1. N_Ge at a Ge dangling-bond site backed by three Ge atoms near the Ge(001)/GeO2 interface, 1.4 Å deep in Ge, measured from interface 2: HISS (remark: one site in one model; not checked against measurements) passivation reaction energy (negative if exothermic) exchanging atoms with N2 molecules and Ge (Fermi level at mid-gap of Ge) 2.00 eV